Calculated properties

ScNi2B2 (C2/c) was studied in PBEsol, where its computed band gap Eg equals 0.00 eV.
monoclinic PTO (PbTiO₃) (P2₁/m, No. 11) (under biaxial strain of -3% in the (100) plane) was studied in r2SCAN, where its longest O–X distance (X = first-shell neighbor) equals 2.010 angstrom and its lattice strain perpendicular to the (100) planes equals 2.551 %.